Calculated properties

[DLPNO-CCSD(T)/CBS//B3LYP-D4 plus ωB97M-V/SMD solvation] aqueous-phase scission of the indium–arsenic bond in In(OH)2(H2O)-AsH2 (a molecular model for InAs) by the OH⁻ ion, no further explicit waters, etchant at 1 mol/L, hydrolysis (remark: this method missed its lab check; the change with temperature is unreliable; the metal has fewer neighbors than in many solids, so may react far more easily than its film; the metal may hold too few waters; with so few waters the barrier may be far off; ωB97M-V's barriers on metals are below measured ones): log10 of the Eyring rate constant per bond (s⁻¹) at 80 °C and 1 M etchant = -3.0